* Y2ZrO4F2 [P-3m1]: r2SCAN+rVV10 shear modulus 80 GPa, Young's modulus 208 GPa
* LaYAl2O6 [Pbcm]: r2SCAN shear modulus 125 GPa, Young's modulus 311 GPa
* Rb2HfSI4 [P4/mmm]: r2SCAN+rVV10 shear modulus 10 GPa, Young's modulus 24 GPa
* BeZnAl2As2Te2 [P-421m]: r2SCAN shear modulus 38 GPa, Young's modulus 95 GPa